{"formula": "Re3Te4Br", "sg": "P-1", "xc": "r2SCAN+rVV10", "theoretical smallest direct band-gap energy Eg,dir [eV]": 0.90, "theoretical fundamental gap including spin–orbit effects [eV]": 0.34}